Computed values

α-cristobalite SiO2(101) with 4.9 single silanols per nm², band of the symmetric Ru-C stretch of CH bonded to two C and Ru (one mode per cell) at the reacting site before the step O-Ru(C5H5)* + H2O → O-Ru(OH)* + CpH (earlier: RuCp2 binds at O-H and loses Cp as CpH), 1.6 nm² cell
functional: rev-vdW-DF2
bond length averaged over the stretching bonds: 2.127 Å